ordered In₀.₇₅Ga₀.₂₅P₀.₂₅Sb₀.₇₅ in P1, no. 1, neutral native In interstitial, 32-atom supercell, elemental reference states; PBEsol (remark: doubtful); defect formation enthalpy ΔHf 1.56 eV
ordered Cd₀.₅Hg₀.₂₅Zn₀.₂₅Se in Amm2, no. 38, substitutional Sb impurity at the Cd site, on 1 of 8 sublattice sites; rev-vdW-DF2; calculated largest gap near EF 0.433 eV; calculated energy of the lowest unoccupied state relative to the highest occupied state 0.000 eV
ordered Zr₀.₅Ti₀.₅TaSi₄ in Pmm2, no. 25; PBEsol; near-Fermi-level density of states (DOS, window half-width ≈ 0.4 eV) 0.405 states/eV per atom
NaGeSb in P6₃mc, no. 186; PBEsol (remark: without LO-TO splitting); ω_max(Γ) 219 cm-1
Y2RhSi2, (100) film, about 13 Å thick (on the ordered crystal's own axes), with Sc for the outermost Y; r2SCAN; near-Fermi-level density of states (DOS, window half-width ≈ 0.2 eV) 0.621 states/eV per atom
ordered In₀.₇₅Al₀.₂₅As in Pm, no. 6, neutral missing As atom (site 2 of 8), calculated in a cell of 32 atoms; TASK; calculated largest gap near EF 0.354 eV; calculated energy of the lowest unoccupied state relative to the highest occupied state 0.000 eV
VPt5Ni6 in Immm; PBEsol; near-Fermi-level density of states (DOS, window half-width ≈ 0.4 eV) 1.392 states/eV per atom
Ga₂PtZr₂ in P4/mbm, no. 127, (100) facet, d_slab = 16.2 Å; HSE06; near-Fermi-level density of states (DOS, window half-width ≈ 0.2 eV) 0.376 states/eV per atom
Zn₂AgPd₈ in C2/m, no. 12; LDA; near-Fermi-level density of states (DOS, window half-width ≈ 0.4 eV) 0.820 states/eV per atom
NiCoMo₂Si₂ in R3m, no. 160, (112̄0) facet, d_slab = 3.9 Å; PET-OMat-S (machine-learned potential); surface energy per unit area 1.79 J/m^2
Sc2PdZn5 in P21/m, Hf substituting for Sc (10-fold site), 1 in 8; HSE06 (remark: doubtful: it includes the strain energy of another functional's geometry); substitution energy 0.53 eV
Ru₂NbTi in P4/mmm, no. 123, neutral Ti-on-Nb antisite, 32-atom supercell, elemental reference states; HSE06 (remark: doubtful: it includes the strain energy of another functional's geometry); defect formation enthalpy ΔHf -1.47 eV